1. the product complex of the gas-phase ligand exchange TaI5 + AlCl3 → TaClI4 + AlCl2I, singlet: PBE0-D3(BJ)//ωB97X-D3(BJ) (remark: not checked against measurements) enthalpy at 298 K relative to the separated reactants -100.7 kJ/mol
2. Ge(111), with one H on each top Ge atom, etch step (*Ge)3GeH + HCl(g) → (*Ge)3GeCl + H2(g) (HCl replacing H), 1.25 nm² cell: transition-state theory on HSE06-D3(BJ)//r²SCAN+rVV10 with a ωB97M-V cluster correction (remark: r2SCAN+rVV10 missed its lab check on barriers) log10 of the rate of crossing the barrier in s⁻¹ (from the gas at 1 Torr, per free site, 25 °C) -17.2, log10 of the rate of crossing the barrier in s⁻¹ (from the gas at 1 Torr, per free site, 250 °C) -8.1, log10 of the rate of crossing the barrier in s⁻¹ (from the gas at 1 Torr, per free site, 600 °C) -3.2, log10 of the rate constant of crossing the barrier in s⁻¹ (from the adsorbed state, 25 °C) -10.3
3. rutile GeO₂, H interstitial, charge +1, Cs symmetry, local vibrational mode: the 3rd highest of 4, a bend or wag of H across its bond to O: r2SCAN isotope shift of the harmonic wavenumber (¹⁸O in place of ¹⁶O at an O 0.99 Å from the defect's H) -4.5 cm-1
4. zinc-blende SiC, Zr on the Si site: r²SCAN with HSE06 band edges only stable charge 0.00 e
5. the gas-phase reaction IrI4 → IrI3 + I: a collision-limit estimate on CCSD(T)//PBE0-D3(BJ) (remark: not checked against measurements; a ground state's spin is unsure; the program warned about an electronic state) log10 of an upper bound on the high-pressure rate constant in s⁻¹ (200 °C) -6.3, log10 of an upper bound on the high-pressure rate constant in s⁻¹ (300 °C) -2.3, log10 of an upper bound on the high-pressure rate constant in s⁻¹ (400 °C) 0.5
6. amorphous InGaZnO4, In atom (neighbours O at 2.15, 2.15, 2.28, 2.28 and 2.43 Å; nearest metal Zn at 2.98 Å; 1.89 Å from the defect) with the most spin in its sphere at an O vacancy (charge +1; the missing O was bonded to 1 In, 1 Ga and 1 Zn; nearest metals In at 1.9 Å, Zn at 2.1 Å, Ga at 2.3 Å, In at 3.0 Å and In at 3.4 Å): r2SCAN (remark: not checked against measurements; a learned potential made the glass; it may ionize in a larger cell; this method's Ga and In couplings were 30 to 70% too small in two measured radicals; the isotropic part lacks core polarization; this form is never the stable one in HSE06) isotropic ¹¹⁵In hyperfine coupling 3429 MHz, principal ¹¹⁵In hyperfine value (smallest in size) 3383 MHz, principal ¹¹⁵In hyperfine value (middle in size) 3385 MHz, principal ¹¹⁵In hyperfine value (largest in size) 3520 MHz
7. single Al adatom on clean tetragonal W₂N(001) (β-Mo₂N structure): rev-vdW-DF2 (remark: the surface is metastable, as it has a lower form) distance to the nearest W atom (at its lowest site) 2.67 Å, height above the clean surface's outermost atom (at its lowest site) 1.40 Å, Bader charge (at its lowest site) 0.71 e, magnitude of its Hirshfeld spin moment (at its lowest site) 0.00 μB
8. α-quartz SiO2(0001) with 9.7 F per nm², etch step (*O)2SiF2 + ClF3(g) → (*O)SiF3 + *OClF2 (ClF3 breaking the Si-O back bond), 1.44 nm² cell: r²SCAN+rVV10 (remark: not checked against measurements) adsorption energy before reaction (negative if bound) -0.32 eV
9. loss of one H atom from adsorbed CH₃CNHCH₃ to the Ru(101̄5) surface, leaving CH₃CNHCH₂* and H*: rev-vdW-DF2 (remark: not checked against measurements) reaction energy (each species adsorbed separately) -0.30 eV
10. WSi₂, step running along the [11̄1] direction on the (110) facet, C11b structure, unreconstructed, one layer high, from the vicinal (2 1 -1) surface with terraces 5.9 Å wide, lowest-energy edge termination in PBEsol at midway chemical potentials, whose least coordinated atom is Si with 5 neighbours, stoichiometric, for the W atom with 9 neighbours within 3.13 Å: PBEsol outward displacement from the bulk site (normal to the vicinal surface) -0.03 Å, mean change in its bond lengths from the bulk -0.2 %, centre of its occupied d states (relative to the Fermi level) -2.67 eV
11. non-crystalline In–Ga–Zn oxide with [In]:[Ga]:[Zn] = 2:2:1, O atom (bonded to 2 In and 1 Ga at 1.92 to 2.18 Å), pristine structure from quench run 3: r²SCAN with semicore states (remark: such values missed their lab check; a learned potential made the glass) quadrupole coupling C_Q of ¹⁷O 4.48 MHz
12. OH-terminated m-ZrO₂(1̄11) (4.5 bridging OH nm⁻²), C atom (in C6H6N; bonded to H and 2 C; one of 4 alike) of the adsorbed product of the step OH* + aniline → NHPh* + H2O, 0.75 nm⁻² coverage: HSE06 ΔSCF on r²SCAN+rVV10 geometries (remark: its lab check passed, but had no case like this; the product may have lower forms) core-level C 1s binding energy (from the vacuum level of the adsorbate-free surface, calibrated to one measured line) 288.82 eV
13. the reaction SiHCl2* → SiCl2* + H* on NbSi2(10-12): non-spin-polarized r²SCAN+rVV10//rev-vdW-DF2 (remark: the same calculation in rev-vdW-DF2 missed its lab check; these minima needn't be the lowest) forward barrier from the local minimum just before the transition state 0.302 eV, reverse barrier from the local minimum just after the transition state 0.287 eV
14. amorphous HfO2 with 6.7 OH per nm², O atom (bonded to C and Hf; accepting an H bond from O) of intact adsorbed Hf(OMe)4, coverage 0.84 per nm²: r²SCAN on r²SCAN+rVV10 geometries (remark: one small patch, and a learned potential made the glass) Bader charge of O (ground state) -1.24 e, Bader charge of O (with the core hole, counting its charge) -0.73 e, adsorbate's gain of Bader electrons with the core hole (which overstates the charge transfer) 0.24
15. gas-phase reaction InMe2(OiPr) + H2O → InMe(OH)(OiPr) + CH4: transition-state theory on ωB97M(2)//PBE0-D3(BJ) (remark: not checked against measurements; the barrier from the reactants' complex may be much higher) log10 of the rate per molecule in s⁻¹ under 100 Pa of the co-reactant (200 °C) -4.8, log10 of the rate per molecule in s⁻¹ under 100 Pa of the co-reactant (300 °C) -3.6, log10 of the rate per molecule in s⁻¹ under 100 Pa of the co-reactant (400 °C) -2.7
16. the gas-phase reaction PtCl2(tmeda) → PtCl2 + tmeda, tmeda: tetramethylethylenediamine: a collision-limit estimate on CCSD(T)//PBE0-D3(BJ) (remark: not checked against measurements; spin-orbit coupling is treated only roughly; the program warned about an electronic state) log10 of an upper bound on the high-pressure rate constant in s⁻¹ (200 °C) -17.4, log10 of an upper bound on the high-pressure rate constant in s⁻¹ (300 °C) -11.0, log10 of an upper bound on the high-pressure rate constant in s⁻¹ (400 °C) -6.5
17. TiBr₄(ads) on Al₃Ti(110) with Al termination: rev-vdW-DF2 (remark: the program warned about an electronic state) shortest bond from adsorbate Ti to surface Ti 2.81 Å, shortest bond from adsorbate Ti to surface Al 3.02 Å, shortest bond from adsorbate Br to surface Al 2.52 Å, longest Ti-Br bond length within the adsorbate 2.61 Å
18. aqueous conversion of [Ti(NH2O)(OH)3(H2O)] (roughly octahedral, singlet, ligand bound by 1 O on N and 1 amine N) to [Ti(NH2O)(OH)3] (trigonal bipyramidal, singlet, ligand bound by 1 O on N and 1 amine N), balanced by liquid water; ligand, in any protonation state: hydroxylamine: LC-ωPBE-D3(BJ)/SMD//B3LYP-D4 with no outer waters (remark: not checked against measurements) standard Gibbs energy change at 25 °C -12.7 kJ/mol
19. bare CoSi2(111), ending in a Si-Co-Si trilayer, surface Si atom (bonded to 3 Co and 2 Si, and to C of the adsorbate; level with the adsorbate-free surface's top heavy atom) beside intact adsorbed W(CO)6, coverage 0.91 per nm²: RPBE ΔSCF on r²SCAN+rVV10 geometries (remark: its lab check passed, but had no case like this; partly dissociated, with a bond stretched by over 18%; at best metastable, as a reacted form is lower) core-level Si 2p3/2 binding energy (from the Fermi level, calibrated to one measured line) 99.19 eV, core-level Si 2p3/2 binding-energy shift (relative to the substrate's own line) -0.30 eV
20. P21/c monoclinic phase of Hf₀.₅Zr₀.₅O₂ with Zn dopants at 9.38% of cation sites and charge-neutralizing O vacancies at 4.69% of sites, zero stress, one Zr₁₅Hf₁₄Zn₃O₆₁ special quasirandom structure (SQS): LDA (remark: not checked against measurements) shortest edge of the pseudocubic cell 5.091 Å, middle edge of the pseudocubic cell 5.113 Å, longest edge of the pseudocubic cell 5.245 Å
21. aqueous cleavage of the Si-N bond of Si(NH2)3-N(SiH3)2 (a cluster model of silicon nitride) by water (helped by NH4⁺), plus 3 explicit H2O, etchant conc. 1 M, proceeding associatively: ωB97M-V/SMD//B3LYP-D4 (remark: this method missed its lab check; probably overstates the barrier, as another protonated group would leave first; another path, with a much lower barrier, may be taken instead; ωB97M-V's Si-N barriers are far below those from measured etch rates) gas-phase electronic part of the Gibbs energy barrier at 25 °C 79.8 kJ/mol, continuum solvation part of the Gibbs energy barrier at 25 °C 4.8 kJ/mol, zero-point part of the Gibbs energy barrier at 25 °C -9.3 kJ/mol, thermal enthalpy part of the Gibbs energy barrier at 25 °C -4.2 kJ/mol, entropic (-TΔS) part of the Gibbs energy barrier at 25 °C 10.1 kJ/mol
22. Cu (No. 225), [100] tensile test at a constant confining pressure of 4 GPa, other stresses relaxed, stress and strain measured from the hydrostatically compressed state: r2SCAN (remark: past the first instability in r2SCAN) stiffness of the softest long-wavelength acoustic wave (at 10% tensile strain) -2.5 GPa, stiffness of the softest long-wavelength acoustic wave (at 12.5% tensile strain) -8.3 GPa, stiffness of the softest long-wavelength acoustic wave (at 20% tensile strain) -21.9 GPa, stiffness of the softest long-wavelength acoustic wave (at 32.5% tensile strain) -33.4 GPa
23. the gas-phase ion-pair formation e⁻ + SiF3(OH) → SiF3⁺ + OH⁻ + e⁻: r²SCAN-D4//ωB97X-D3(BJ) (remark: not checked against measurements) thermochemical threshold energy at 0 K 13.33 eV
24. gas-phase reaction SiCl3(OMe) → SiHCl3 + HCHO: CCSD(T)//PBE0-D3(BJ) (remark: not checked against measurements) reaction enthalpy at 298 K 197.0 kJ/mol
25. Si, In at a substitutional site next to the C interstitial, q = -1, point group Cs: r2SCAN mean distance from C to 3 Si neighbours (for the defect's C, 64-site cell, one k-point) 1.769 Å, net spin moment 0 μB
26. gaseous 1-C4F8, name: octafluoro-1-butene: ωB97M-V//ωB97X-D3(BJ) C 2p share of the orbital emptied by vertical ionization 60 %, F 2p share of the orbital emptied by vertical ionization 33 %, share of the orbital emptied by vertical ionization that lies outside the free atoms' occupied shells 7 %, root-mean-square radius of the orbital emptied by vertical ionization 1.5 Å
27. gas-phase abstraction Si(CH3)3(N(CH3)2) + OH → Si(CH2)(CH3)2(N(CH3)2) + H2O: PW6B95-D3(BJ)//ωB97X-D3(BJ) (remark: the same calculation in ωB97M-V missed its lab check on activation energies) activation enthalpy at 298 K (from separated reactants, doublet path) -15.0 kJ/mol
28. gaseous IrI, name: iridium monoiodide: PBE0-D3(BJ)//ωB97X-D3(BJ) (remark: not checked against measurements; includes a large, rough spin-orbit shift; probably a little low, as the bonds to iodine come out too short) vertical electron affinity 1.72 eV
29. otherwise Cl-covered Si(001)-2×1, reaction H* + H* → H2(g) (recombinative desorption) at the two atoms of one dimer (Si-H and Ge-H), 2.36 nm² cell: HSE06-D3(BJ)//r²SCAN+rVV10 (remark: r2SCAN+rVV10 missed its lab check on barriers; a higher saddle may lie on the way; other bonds change too; the surface rearranged as it relaxed) activation barrier 2.25 eV, reverse barrier (from the adsorbed products) 0.53 eV
30. dissociative electron capture by gaseous CHBr₃ to give CBr₃⁻ and atomic hydrogen: PBE0-D3(BJ)//ωB97X-D3(BJ) (remark: not checked against measurements) thermochemical threshold energy at 0 K 1.62 eV
31. reaction CuH⁺(g) → Cu(g) + H⁺(g): ωB97M-V//ωB97X-D3(BJ) (remark: not checked against measurements) dissociation energy at 0 K 6.84 eV
32. t-ZrO₂:Ca (P42/nmc) with 6.25% Ca on the cation sublattice and 3.12% charge-compensating V_O on the O sublattice, +2% biaxial strain relative to the polar phase's (111) plane, lowest-energy orientation for this phase, one Zr₃₀Ca₂O₆₂ SQS cell: PBEsol (remark: not checked against measurements; the tetragonal cell is distorted, and is tetragonal only on average) mean optical permittivity 5.36